Compound & Method & Result \\
\hline
Im-3m Li(100) on Fm-3m Fe3Al(111), fit 3 & r²SCAN+rVV10 & work of separation 2.00 J/m²; closest atomic contact across the interface 2.47 Å; contact potential difference Φ(Li) − Φ(Fe$_{3}$Al) -0.729 eV \\
Na$_{2}$Te(110)/GaAs(110) & r²SCAN+rVV10 & work of separation 0.439 J/m²; closest atomic contact across the interface 2.81 Å; interface dipole potential step ΔV -1.21 eV \\